{"formula": "FeNb₂O₆ (ferrous niobate)", "sg": "C2/m, #12", "case": "(001) surface plane, 6.0 Å slab", "xc": "PBEsol", "electron affinity [eV]": 3.3}
{"formula": "HfGeO₄ (hafnium germanate)", "sg": "P2₁2₁2, #18", "case": "(010) surface plane, 10.0 Å slab", "xc": "sX-LDA", "electron affinity [eV]": 3.4}
{"formula": "F₈Ga₂Ti(010) surface", "sg": "C2/m, #12", "case": "6.9 Å slab", "xc": "HSE06", "electron affinity [eV]": 3.8}
{"formula": "RbMgBi", "sg": "P4/nmm", "case": "(100) surface, 4.9 Å film", "xc": "PBEsol", "electron affinity [eV]": 2.2}
{"formula": "GdNbO4", "sg": "I41/a", "case": "(001) surface, 8.3 Å film", "xc": "HSE06", "electron affinity [eV]": 2.9}
{"formula": "Pt₃S₈Sn", "case": "2D sheet", "xc": "PBEsol", "electron affinity [eV]": 4.7}
{"formula": "Cs₂F₄O₂Os(010) surface", "sg": "C2/m, #12", "case": "9.5 Å slab", "xc": "HSEsol+SOC", "electron affinity [eV]": 3.7}
{"formula": "cubic dimagnesium germanide(110) surface", "case": "6.7 Å slab", "xc": "r2SCAN", "electron affinity [eV]": 4.0}
{"formula": "Cu₂GeS₃ (copper germanium sulphide)", "sg": "Fdd2, #43", "case": "(010) surface plane, 11.2 Å slab", "xc": "PBEsol", "electron affinity [eV]": 4.6}
{"formula": "NaO (disodium peroxide)", "sg": "Cmce, #64", "case": "(110) surface plane, 8.6 Å slab", "xc": "PBEsol", "electron affinity [eV]": 1.3}
{"formula": "CI₂Y₂", "sg": "P3̄m1, #164", "case": "2D sheet, 2-layer slab", "xc": "optB88-vdW", "electron affinity [eV]": 4.9}
{"formula": "KLiCu2Br4", "sg": "I222", "case": "(001) surface, 8.3 Å film", "xc": "PBEsol+D3(BJ)", "electron affinity [eV]": 3.1}
{"formula": "VTaO4", "sg": "P21/c", "case": "(001) surface, 5.0 Å film", "xc": "r²SCAN+D3(BJ)", "electron affinity [eV]": 4.4}
{"formula": "GeSe₂Sn", "sg": "P2₁/c, #14", "case": "2D sheet, 2-layer slab", "xc": "r2SCAN", "electron affinity [eV]": 3.5}
{"formula": "Ga₅P₄Sb(100) surface", "sg": "I4̄, #82", "case": "17.6 Å slab", "xc": "LDA", "electron affinity [eV]": 3.7}
{"formula": "Al₃As₂P(010) surface", "sg": "Imm2, #44", "case": "11.9 Å slab", "xc": "r2SCAN", "electron affinity [eV]": 4.3}
{"formula": "GaNbO₄ (gallium orthoniobate)", "sg": "Pnc2, #30", "case": "(010) surface plane, 9.3 Å slab", "xc": "optPBE-vdW", "electron affinity [eV]": 5.6}
{"formula": "CoLaN₃(100) surface", "sg": "P1̄, #2", "case": "16.2 Å slab", "xc": "HISS+SOC", "electron affinity [eV]": 1.6}
{"formula": "Cd₂HgSSe₂(010) surface", "sg": "Cmc2₁, #36", "case": "7.4 Å slab", "xc": "HSE06", "electron affinity [eV]": 4.2}
{"formula": "Mn2HfWO8", "sg": "Cmmm", "case": "(010) surface, 10.5 Å film", "xc": "HSEsol", "remark": "not the ground state", "electron affinity [eV]": 5.3}
{"formula": "KBiSSe", "sg": "R3m", "case": "(11-20) surface, 6.2 Å film", "xc": "HSE06", "electron affinity [eV]": 3.1}
{"formula": "As₂Ga₅Sb₃(100) surface", "sg": "I4̄m2, #119", "case": "8.4 Å slab", "xc": "PBEsol", "electron affinity [eV]": 4.1}
{"formula": "FrAt", "sg": "Pm-3m", "case": "(110) surface, 6.6 Å film", "xc": "HSE06", "electron affinity [eV]": 1.9}
{"formula": "LiSO₃F (lithium fluorosulfate)", "sg": "C2/m, #12", "case": "2D sheet, 1 layer thick", "xc": "r²SCAN+rVV10", "electron affinity [eV]": 1.4}
{"formula": "Cd₂SeTe₂Zn(100) surface", "sg": "Cmc2₁, #36", "case": "19.8 Å slab", "xc": "sX-LDA", "electron affinity [eV]": 4.2}
{"formula": "Hg3S2Te", "sg": "Cc", "case": "(010) surface, 19.4 Å film", "xc": "HSE06", "electron affinity [eV]": 4.9}
{"formula": "CsVCl6", "sg": "C2/m", "case": "(010) surface, 10.3 Å film", "xc": "PBEsol", "electron affinity [eV]": 6.2}
{"formula": "Al₂InSb₃(010) surface", "sg": "Cc, #9", "case": "13.3 Å slab", "xc": "r²SCAN+D3(BJ)", "electron affinity [eV]": 3.9}
{"formula": "Br₅CsRb₄(110) surface", "sg": "I4/mmm, #139", "case": "13.9 Å slab", "xc": "HSE06", "electron affinity [eV]": 1.2}
{"formula": "CdPb₃SSe₃", "case": "2D sheet", "xc": "BEEF-vdW", "remark": "doubtful", "electron affinity [eV]": 3.6}
{"formula": "BiBr₆CsGe(112̄0) surface", "sg": "P312, #149", "case": "3.6 Å slab", "xc": "HSE12s", "electron affinity [eV]": 3.4}
{"formula": "CsPb2Cl5", "sg": "Immm", "case": "(100) surface, 6.5 Å film", "xc": "r2SCAN", "electron affinity [eV]": 2.9}